Calculated properties

loss of one H atom from adsorbed NH2NH to the Ru(0001) surface, leaving NHNH* and H*
functional: rev-vdW-DF2
remark: not checked against measurements
reaction energy at infinite separation of the adsorbed species: -0.03 eV

HCOOH* dissociation to CHOH* and O* on the Mo(110) surface at a Cp precoverage of 2.3 nm⁻², surface cell area 1.75 nm²
functional: r2SCAN+rVV10//rev-vdW-DF2
remark: not checked against measurements
reaction energy at infinite separation of the adsorbed species: -1.37 eV